Simulation summary

compound & symmetry & system & method & remark & result \\
\hline
4H-SiC & P63mc & Mg on Si's site next to interstitial H, 4H polytype, charge -1, Cs symmetry, local vibrational mode: the highest of 3, mainly a stretch of C-H & PBEsol at r2SCAN's lattice & rough, as the stretch pulls hard on its neighbours & harmonic frequency 2829 cm^-1 \\
amorphous TiN with one added In atom & - & starting positions at the largest voids, after relaxation, mean over sites & PBEsol on r2SCAN geometries & not checked against measurements; a learned potential made the glass; the glass settled further at some sites & solution energy referenced to bulk In 1.03 eV \\
complex between the products Si(OH)(OSiH$_3$)$_3$ and N(CH$_3$)$_3$ of the gas-phase reaction of HN(CH$_3$)$_2$ with Si(OCH$_3$)(OSiH$_3$)$_3$ & - & singlet; second reactant: a molecular model of a methoxy group; surface modeled: silica & PW6B95-D3(BJ)//ωB97X-D3(BJ) & not checked against measurements & enthalpy change from the free reactants at 298 K -80.4 kJ mol⁻¹ \\
the reaction cyclo[C(CC)CCC(CH)CHCH]* + O* → cyclo[C(C)CCC(CC)CHCH]* + OH* on Ru(10-15) & - & - & r2SCAN+rVV10//rev-vdW-DF2 & the same calculation in rev-vdW-DF2 missed its lab check & E$_{TS}$ − E$_{IS}$, with the reactants adsorbed separately as the initial state 1.88 eV \\